Computed values

amorphous InGaZnO4 quenched at 270 K/ps, O atom (bonded to 3 Ga and 1 Zn; 3.14 Å from the defect) at an O vacancy holding one H (charge +1; as H on metal; the missing O was bonded to 1 In and 3 Zn; nearest metals Zn at 1.9 Å, Zn at 1.9 Å, Zn at 2.3 Å, In at 2.4 Å and Ga at 3.6 Å) by r2SCAN meta-GGA (remark: not checked against measurements; a learned potential made the glass; without the cell's charged background, about 0.2 eV higher per unit of positive charge; with the core hole its sign may differ) => initial-state O 1s binding-energy shift (relative to its element's mean in the defect-free film) 1.05 eV, initial-state O 1s binding-energy shift (relative to the same atom without the defect) 0.16 eV